First-principles data

Crystal	Symmetry	Case	Method	Result
ordered Sc0.5Ga0.5N	Pmc21	-	PBEsol, with HSE06's band energies	thermopower magnitude at an electron density of 10¹⁸ cm⁻³ from the same model 320 μV K⁻¹; HSE06 electron DOS effective mass 0.33 m0
YAlN2	Pmc21	-	PBEsol, with HSE06's band energies	thermopower magnitude at an electron density of 10¹⁸ cm⁻³ from the same model 320 μV K⁻¹; HSE06 electron DOS effective mass 0.34 m0
defect chalcopyrite CdGa2Te4	I-4	-	PBEsol, with HSE06's band energies	thermopower magnitude at an electron density of 10¹⁸ cm⁻³ from the same model 240 μV K⁻¹; HSE06 electron DOS effective mass 0.16 m0
MoSe2	R3m	-	PBEsol, with HSE06's band energies	thermopower magnitude at an electron density of 10¹⁸ cm⁻³ from the same model 440 μV K⁻¹; HSE06 electron DOS effective mass 1.15 m0; ρ_acoustic/ρ_total for holes, to the nearest 5% 55 %; hole momentum relaxation time 100 fs; μp ∥ c (uniaxial crystal) 120 cm²/(V s); hole mobility along the highest-mobility axis (full matrix elements) 290 cm²/(V s)
CuZn2AlTe4	I-4	carriers: electrons	PBEsol, with HSE06's band energies	thermopower magnitude at an electron density of 10¹⁸ cm⁻³ from the same model 220 μV K⁻¹; HSE06 electron DOS effective mass 0.14 m0